Simulation summary

formula  symmetry  functional  result
tetragonal Ir3 Rh1 Sn4 Sr2  P-4m2  DFT (r2SCAN)  interband ε2 (3 eV) 7.5; interband ε2 (5 eV) 5.7
tetragonal Bi2 Pd9 Zn1  P4/mmm  DFT (r2SCAN)  field gradient Vzz (Zn) 0.69 ×10²¹ V/m²; field gradient's asymmetry (Zn) 0.00; quadrupole coupling size (Zn) 2.05 MHz; highest NQR line (Zn) 0.615 MHz; field gradient Vzz (Bi) 3.35 ×10²¹ V/m²; field gradient's asymmetry (Bi) 0.00
orthorhombic Br2 Cd1 Cl2 Na2  Cmmm  r2SCAN+rVV10  mean electron mass 0.39 electron masses
tetragonal Ag1 F6 Ni1 Rh1  P42nm  r2SCAN+U  distance to the next valence band of its spin 0.00 eV